BiPdLa in F-43m, #216, excess electron self-trapped as a small polaron | r²SCAN+rVV10 (remark: no self-trapped carrier was found) | E_trap: 0.00 eV
lanthanum borogermanate stillwellite in P31, #144, excess electron self-trapped as a small polaron | r2SCAN meta-GGA | E_trap: 1.29 eV | depth of the level below the bottom of the conduction band: 3.92 eV | lattice deformation energy: 2.63 eV
C14H8Cu2N6O in C2/c, #15, excess electron self-trapped as a small polaron | r²SCAN+rVV10 (remark: no self-trapped carrier was found) | E_trap: 0.00 eV
Ba3Zr2O7 in I4/mmm, self-trapped hole | r2SCAN meta-GGA | E_trap: 0.53 eV | energy level above the valence band maximum: 1.59 eV | lattice deformation energy: 1.06 eV | migration barrier: 0.10 eV